{"formula": "monoclinic yttrium sulfide YS2", "sg": "#12", "xc": "DD-RSH-CAM with spin-orbit coupling", "computed band gap [eV]": 3.24}
{"formula": "cubic Gd-Hg compound GdHg", "sg": "#221", "xc": "DFT (r2SCAN)", "formation energy [eV per atom]": -0.55}
{"formula": "tetragonal Nd-Ni-Ga compound Nd4NiGa18", "sg": "#139", "xc": "DFT (r2SCAN)", "remark": "4f moments left out", "net magnetic moment [μB per atom]": 0.00}
{"formula": "rhombohedral Sc2SbTe(10-14) slab", "sg": "#166", "xc": "RPBE", "adsorption energy of N by RPBE [eV]": 0.12}
{"formula": "cubic Pd-Al compound Pd3Al(100) slab", "sg": "#221", "xc": "DFT (r2SCAN)", "surface energy [J/m²]": 1.59}
{"formula": "La2ZrN3", "sg": "Immm", "xc": "DFT (r2SCAN)", "net magnetic moment [μB per atom]": 0.00}
{"formula": "trigonal manganese titanium niobium oxide MnTi5Nb18O36", "sg": "#143", "xc": "r²SCAN+U", "density [g/cm³]": 5.34, "energy above competing phases [meV/atom]": 26}
{"formula": "rhombohedral HgIn4As4Se", "sg": "#160", "case": "interstitial Mg atom", "xc": "the study of a defect (r²SCAN+rVV10, against HSE06's band edges)", "defect's formation energy in mid-gap, under the growth that favours it [eV]": 0.75, "interstitial's formation energy in mid-gap, from its element [eV]": -1.59}